crystal  symmetry  case  functional  remark  theoretical electronic band gap [eV]  measured
MgCd2Zn2O5  F222  -  r²SCAN  -  0.8  -
HfNi$_2$Si$_2$Ti  R3m  (0001)-plane biaxial strain: -0.5%  HSE06  -  1.0  -
Cl$_2$HNa  Pnnm  under uniaxial strain of +1.5% in the [010] direction  DD-PBE0  -  8.8  -
Se$_8$SnTa$_2$Zr  P2/m  under uniaxial strain of -2% in the [010] direction  HSE06  -  0.0  -
AgBiBr$_6$Cs$_2$  Fm$\bar{3}$m  -  HSE06@PBE  -  2.1  band gap = 2.19 eV (double perovskite)
litharge (OPb)  -  under uniaxial strain of +2% in the [100] direction, other dimensions fixed  r2SCAN+rVV10  -  1.6  unstrained OPb (α-OPb litharge, tetragonal, P4/nmm): band gap = 1.92 eV
Nb$_7$Ni$_6$  R$\bar{3}$m  under uniaxial strain of -1% in the [1$\bar{1}$00] direction  GGA-PBEsol  -  0.0  -
PtS$_2$  R$\bar{3}$m  -  rev-vdW-DF2  -  1.1  PtS2 (P-3m1): band gap = 0.95 eV
AgGaTe$_2$  I$\bar{4}$2d  under uniaxial strain of -0.5% in the [110] direction  GGA-PBEsol  -  0.3  unstrained AgGaTe2 (chalcopyrite, I-42d): band gap = 1.32 eV (298 K, direct)
Co$_3$Hf$_2$Mn  P6$_3$/mmc  -  HSE06  not the ground state  0.0  -
alpha′-Ag$_3$In  Pm$\bar{3}$m  under uniaxial strain of +2.4% in the [110] direction  HSE06  -  0.0  -
GeHfMg$_2$O$_6$  R3  under uniaxial strain of +3.6% in the [0001] direction, other dimensions fixed  MN12-L  -  4.7  -